Computed values

[r2SCAN] PdNiGeSi (Pmm2), (110) surface, 7.0 Å film: E_vac − EF = 4.80 eV
[r2SCAN] MgScAlO4 (R3m), (11-20) surface, 8.2 Å film: IP = 5.88 eV
[r²SCAN+D3(BJ)] Cs3SrPb2Cl9 (P-3m1, #164) (remark: doubtful: it includes the strain energy of another functional's geometry): formation enthalpy = -2.09 eV per atom
[rVV10] SnCuO2 (P4mm), sheet, 1 layer: cleavage energy Ecl = 0.37 J/m2
[PBEsol] Si3CGe2 (P3m1, #156), (11-20) facet, 9.1 Å film: surface energy per unit area = 0.61 J/m2
[PBEsol] Au5Sn (R32, #155), Pb_Sn, 1 in 4: lattice parameter a = 5.080 Å, c-axis length = 14.51 Å, ⟨d⟩ from the doped site to its 12 NNs = 2.989 Å, volumetric strain based on volume per atom = 0.953 %
[SevenNet-l3i5 (machine-learned potential)] CuCrF4 (Cmmm, #65), (100) facet, 6.8 Å film: surface energy per unit area = 0.58 J/m2
[SevenNet-l3i5 (machine-learned potential)] D019 Ni3Sn, (0001) facet, 8.4 Å film: surface energy per unit area = 1.30 J/m2
[PBE] cubic double perovskite Ba2YNbO6, neutral V_Ba, 30-atom cell: mean radial displacement of the defect's first coordination shell (positive outward) = 0.085 Å, greatest distance moved by any host atom = 0.136 Å
[PBE] GeBiSbTe4, nanosheet (remark: doubtful): electron affinity = 4.47 eV
[SevenNet-0 (machine-learned potential)] TiSiO4 (Cmmm, #65): Hill shear modulus = 136.3 GPa, isotropic Young's modulus in the Voigt–Reuss–Hill (VRH) scheme = 343.7 GPa, Poisson's ratio νH in the Hill approximation = 0.261, speed of sound (longitudinal, polycrystalline) = 10.07 km s⁻¹, transverse sound velocity vt of the polycrystalline aggregate = 5.728 km s⁻¹, Debye temperature ΘD from the average sound velocity = 900.6 K
[r2SCAN] B2NP (Cm), neutral N interstitial, 36-atom cell, from the pure elements (remark: doubtful: it includes the strain energy of another functional's geometry): E_form = 2.86 eV
[PBEsol] NiWO4 (P2/c), (001) surface, 7.3 Å film (remark: not the ground state): maximum local spin moment = 1.473 μ_B
[LDA] Ga2Al2N3P (Pmm2), neutral N vacancy (site 2 of 3), 32-atom cell: mean radial displacement of the defect's first coordination shell (positive outward) = -0.046 Å, greatest distance moved by any host atom = 0.159 Å
[SCAN] CsVBr3 (P63/mmc, #194), (11-20) facet, 7.5 Å film (remark: not the ground state; doubtful: it includes the strain energy of another functional's geometry): surface energy per unit area = 0.17 J/m2
[r2SCAN] HfWN2 (P-6m2), neutral W-on-Hf antisite, 36-atom cell: electronic density of states near the Fermi level (within about 0.4 eV) = 0.224 states/eV per atom